With harmonic transition-state theory on r2SCAN+rVV10//rev-vdW-DF2, we obtain for the reaction Ru(chd)(CO)3* → Ru(chd)(CO)2* + CO* on Ru(0001) precovered with 3.8 NH per nm² (1.59 nm² cell, chd: 1,3-cyclohexadiene) (remark: the same calculation in rev-vdW-DF2 missed its lab check on clean surfaces' barriers; may be too fast, as any rise to the separated fragments isn't counted) a base-10 logarithm of the forward reaction rate constant in s⁻¹ at 200 °C of 12.2, a base-10 logarithm of the forward reaction rate constant in s⁻¹ at 300 °C of 12.4, a base-10 logarithm of the forward reaction rate constant in s⁻¹ at 400 °C of 12.5 and a log10 of the reactive uptake coefficient at 300 °C, excluding site blocking by the layer of 0.0. Calculations on the reaction CH3CH2C(O)CCCHCHC* → CH3CH2C(C)O* + CCHCHC* on Mo(321) with harmonic transition-state theory on rev-vdW-DF2 (remark: this method missed its lab check on barriers) yield a base-10 logarithm of the forward reaction rate constant in s⁻¹ at 200 °C of 3.9, a base-10 logarithm of the forward reaction rate constant in s⁻¹ at 300 °C of 5.5, a base-10 logarithm of the forward reaction rate constant in s⁻¹ at 400 °C of 6.6 and a log10 kb (s⁻¹ per site, unit coverages) at 300 °C of 0.5. With harmonic transition-state theory on RPBE//rev-vdW-DF2, we obtain for the reaction RhCl(PF3)* → RhCl* + PF3* on Rh(111) precovered with 4.0 CO per nm² (1.01 nm² cell) a base-10 logarithm of the forward reaction rate constant in s⁻¹ at 200 °C of 4.6, a base-10 logarithm of the forward reaction rate constant in s⁻¹ at 300 °C of 6.0, a base-10 logarithm of the forward reaction rate constant in s⁻¹ at 400 °C of 6.9 and a log10 kb (s⁻¹ per site, unit coverages) at 300 °C of 5.0.